Calculated properties

| Crystal | Symmetry | Case | Functional | Remark | Formation energy [eV] |
|---|---|---|---|---|---|
| ordered MoS0.5SeTe0.5 | P3m1 | neutral Se vacancy (site 1 of 2), vs. pure elements, 24 atoms/cell | PBE+D3(BJ) | - | 3.24 |
| ordered KTa0.5Nb0.5O3 | P4/mmm | neutral interstitial H atom, vs. pure elements, 30 atoms/cell | SevenNet-l3i5 (machine-learned potential) | - | 3.08 |
| Ta2V3Mn intermetallic | R-3m | neutral vanadium vacancy, vs. pure elements, 24 atoms/cell | PET-OMat-S (machine-learned potential) | - | 2.99 |
| ordered Mg0.5Zn0.5O | P3m1 | neutral Mg vacancy (site 1 of 3), vs. pure elements, 48 atoms/cell | SevenNet-0+D3(BJ) (machine-learned potential) | - | 6.98 |
| tungsten rhenium oxide WReO6 | P4/mmm | neutral Re vacancy, vs. pure elements, 32 atoms/cell | LDA | doubtful | 14.62 |
| magnesium telluride MgTe | P6_422 | neutral Mg vacancy, Mg-rich environment, 24 atoms per supercell | SevenNet-l3i5 (machine-learned potential) | - | 2.02 |
| ordered In0.5Ga0.5P0.75As0.25 | Pmm2 | neutral As vacancy, vs. pure elements, 32 atoms/cell | PBE | doubtful: it includes the strain energy of another functional's geometry | 2.15 |
| calcium beryllium arsenide CaBe2As2 | P-3m1 | neutral Ca self-interstitial, vs. pure elements, 45 atoms/cell | PBE | doubtful | 1.96 |
| hexagonal La2O3 | P-3m1 | neutral O vacancy (4-fold site), La-rich environment, 30 atoms per supercell | PBEsol | - | 0.81 |
| ZrTiN2 | R-3m | neutral Zr-on-Ti antisite, 28-atom cell, from the pure elements | RPBE | doubtful: it includes the strain energy of another functional's geometry | 0.20 |
| calcium magnesium zinc arsenide CaMgZn4As4 | P-1 | neutral antisite As on the Zn sublattice (4-fold site), vs. pure elements, 30 atoms/cell | PBEsol | - | 1.96 |
| HfTi3N4 | R-3m | neutral N vacancy (next to 6 Ti), 32-atom cell, from the pure elements | PET-OMAD-S (machine-learned potential) | - | 2.72 |
| TaW7N8 | Pm | neutral N vacancy (site 8 of 8), 32-atom cell, from the pure elements | r²SCAN+D3(BJ)-ATM+SOC | doubtful: it includes the strain energy of another functional's geometry | 0.62 |
| ordered ZrGe0.5Si0.5O4 | I-4 | neutral antisite Ge on the Zr sublattice (site 1 of 2), vs. pure elements, 24 atoms/cell | SevenNet-0 (machine-learned potential) | - | 7.14 |
| SnCSi6 | P-42m | neutral Cu interstitial, 32-atom cell, from the pure elements | r2SCAN | doubtful: it includes the strain energy of another functional's geometry | 0.39 |
| ordered Mg0.375Zn0.625O | Cm | neutral antisite Mg on the Zn sublattice (site 1 of 4), vs. pure elements, 32 atoms/cell | r2SCAN | - | -2.45 |
| Zr3CN2 | P-1 | neutral N vacancy (site 3 of 3), vs. pure elements, 24 atoms/cell | PET-MAD-S 1.6 (machine-learned potential) | - | 3.49 |
| ordered Cd0.5Zn0.5S0.75Se0.25 | P3m1 | neutral Cd self-interstitial, vs. pure elements, 32 atoms/cell | MACE-MPA-0 (machine-learned potential) | - | 1.63 |
| gallium aluminum arsenide Ga5AlAs6 | P3m1 | neutral antisite As on the Ga sublattice (site 5 of 5), vs. pure elements, 36 atoms/cell | PBE | - | 1.76 |
| barium hafnium titanium oxide Ba3HfTi2O9 | Pmm2 | neutral O vacancy (site 3 of 6), vs. pure elements, 30 atoms/cell | PBE | - | 5.48 |
| Cd2HgS2Se | P3m1 | neutral antisite Cd on the Hg sublattice, vs. pure elements, 24 atoms/cell | SevenNet-0 (machine-learned potential) | - | -1.01 |
| Heusler LiPd2Ge | Fm-3m | neutral Pd vacancy, 32-atom cell, from the pure elements | rSCAN | doubtful: it includes the strain energy of another functional's geometry | 0.69 |
| barium titanium lead oxide Ba2TiPbO6 | P4mm | neutral Ba vacancy, vs. pure elements, 30 atoms/cell | vdW-DF-C09 | doubtful: it includes the strain energy of another functional's geometry | 10.14 |
| NbW2MoS8 | P-6m2 | neutral Nb interstitial, 36-atom cell, from the pure elements | PBE+D3(BJ) | - | 1.29 |
| GeSi3 | R-3m | neutral Si-on-Ge antisite, 32-atom cell, Si-rich | PBEsol+D3(BJ) | - | 2.55 |
| wurtzite Si0.5Ge0.5 | P6_3mc | neutral Ge vacancy, Ge-rich environment, 36 atoms per supercell | r2SCAN | - | 3.72 |
| ordered W0.5Mo0.5STe | P-6m2 | neutral W vacancy, -1.6% biaxial strain in the (0001) plane of the ordered structure, 24-atom supercell, referenced to the pure elements | r²SCAN+rVV10 | - | 2.22 |
| 211 MAX phase Nb2CAl | - | neutral Al vacancy, vs. pure elements, 32 atoms/cell | r2SCAN | - | 3.34 |
| B2 NiAl | - | neutral Al vacancy, Ni-rich environment, 32 atoms per supercell | r2SCAN | - | 1.40 |
| yttrium scandium indium nitride YSc2InN4 | I-4m2 | neutral antisite Sc on the In sublattice, vs. pure elements, 32 atoms/cell | PET-OMat-S+D3(BJ) (machine-learned potential) | - | -4.54 |
| indium aluminum nitride In2AlN3 | P3m1 | neutral N vacancy (site 2 of 6), vs. pure elements, 48 atoms/cell | LDA | doubtful: it includes the strain energy of another functional's geometry | 3.67 |
| hafnium tungsten oxide HfWO5 | Pmc2_1 | neutral interstitial Xe atom, vs. pure elements, 28 atoms/cell | r2SCAN | doubtful: it includes the strain energy of another functional's geometry | 0.85 |